First-principles data

compound & symmetry & theory & formation energy [eV/atom] \\
\hline
Sn$_5$Te$_6$ & R$\bar{3}$m, rhombohedral & r2SCAN+rVV10 & -0.27 \\